Simulation summary

| compound | space group | case | method | remark | result | measured |
|---|---|---|---|---|---|---|
| Mg₂YSi₂ | I4/mmm | - | PET-OMat-S (machine-learned potential) | - | formation energy -0.4 eV/atom | - |
| Ti₂Cu₅Ni₅ | Pmmm | 1 + 1 superlattice | MACE-MPA-0 (machine-learned potential) | - | bulk modulus 157 GPa | - |
| CV₂ | P-3m1 | - | RPA@r2SCAN | - | formation energy -0.5 eV/atom | CV2 (β, hexagonal, P63/mmc): formation enthalpy = -147.4 kJ/mol (298 K) |
| Ba₄ZnCd | P4/mmm | 1 + 1 superlattice | PET-OMAD-S (machine-learned potential) | - | volume 42 Å³/atom | - |
| A-type Lu2O3 | P-3m1 | - | HSE06 | - | electron effective mass 0.40 m_e | - |
| La2CoNiCu2Si4 | P21/m | 2 + 2 superlattice | PET-OMat-S (machine-learned potential) | - | volume 17 Å³/atom | - |
| HfTaMn2 | P4/mmm | - | PET-OMat-S (machine-learned potential) | - | elastic constant C44 52.51 GPa; Poisson's ratio (Hill average) 0.328; longitudinal speed of sound in a polycrystal 4.626 km/s; transverse speed of sound in a polycrystal 2.340 km/s; elastic Debye temperature 316.6 K | - |
| InBi | P2₁/m | 4 + 4 superlattice | PBEsol | - | mean distance from Bi to its 6 nearest neighbours 3.300 Å; mean distance from In to its 6 nearest neighbours 3.205 Å | - |
| Ni₃GeTe₂ | - | nanosheet | LDA+SOC | - | density of states within about 0.2 eV of the Fermi level 0.570 states/eV per atom | - |
| ThSnS₃ | P2₁/m | - | HSE06 | - | mean distance from Sn to its 6 nearest neighbours 2.923 Å | - |
| HfAg | P4/nmm | - | PBEsol | - | density of states within about 0.4 eV of the Fermi level 0.502 states/eV per atom | - |
| Ir₃Ni₂ | R-3m | - | r²SCAN | - | density of states within about 0.4 eV of the Fermi level 1.154 states/eV per atom; spin polarisation near the Fermi level -18.85 %; largest spin moment on one atom 0.619 μB | - |
| MgMnW₂O₈ | P-1 | 2 + 2 superlattice | HSE06 | not the ground state | largest spin moment on one atom 4.371 μB | - |
| Nb2Fe | I4/mmm | - | PBEsol+DMFT | - | largest lasting moment of a d shell in the paramagnet 0.695 μB; largest instantaneous moment of a d shell 1.882 μB; mass enhancement of the quasiparticles 1.712 | - |
| LuScSe₂ | P-6m2 | 2 + 2 superlattice | PET-MAD-S 1.6 (machine-learned potential) | - | volume 21 Å³/atom | - |
| LaSc₃P₄ | Cmmm | - | BEEF-vdW | doubtful: it includes the strain energy of another functional's geometry | formation energy -1.4 eV/atom | - |